Formula & Space group & Case & Functional & Remark & Result \\
\hline
tetragonal Ti3Au & P4/mmm & +2% biaxial strain in the (001) plane, other dimensions held & DFT (r2SCAN) & - & average nearest-neighbor distance 2.884 Å; shortest Au–neighbor distance in the first coordination shell 2.882 Å; maximum first-shell bond length around gold 3.020 Å \\
tetragonal Ca4AuGa & P4/mmm & on the lattice of Sr4AuGa & DFT (r2SCAN) & - & average nearest-neighbor distance 3.265 Å; mean radius of the first coordination shell around the calcium site 3.469 Å \\
orthorhombic dicalcium cuprate & Immm & +1.5% uniaxial strain along [001], other dimensions held & DFT (r2SCAN) & - & average nearest-neighbor distance 2.067 Å; shortest O–neighbor distance in the first coordination shell 1.892 Å; maximum first-shell bond length around oxygen 1.959 Å \\
orthorhombic W2Nb & Cmcm & +2.4% biaxial strain in the (100) plane, other dimensions held & DFT (r2SCAN) & - & average nearest-neighbor distance 2.773 Å; shortest Nb–neighbor distance in the first coordination shell 2.820 Å; maximum first-shell bond length around niobium 2.871 Å \\
trigonal Au2GeSTe2 & P3m1 & on the lattice of In2GeSTe2 & DFT (r2SCAN) & doubtful: a control may not isolate what it is meant to, or may not be quite as described & average nearest-neighbor distance 2.777 Å; avg. NN distance at the Au site (6 neighbors) 2.961 Å \\
trigonal ZrVNb2N4 & P3m1 & on the lattice of ZrTaNb2N4 & DFT (r2SCAN) & - & average nearest-neighbor distance 2.202 Å; avg. NN distance at the V site (6 neighbors) 2.156 Å \\
orthorhombic Mo2Pb3Sb & Fmm2 & on the lattice of Mo2Sn3Sb & DFT (r2SCAN) & - & average nearest-neighbor distance 2.840 Å; avg. NN distance at the Pb site (15 neighbors) 3.287 Å \\
hexagonal zirconium monoxide & P-62m & on the lattice of TiO & DFT (r2SCAN) & - & average nearest-neighbor distance 2.052 Å; mean radius of the first coordination shell around the zirconium site 2.071 Å \\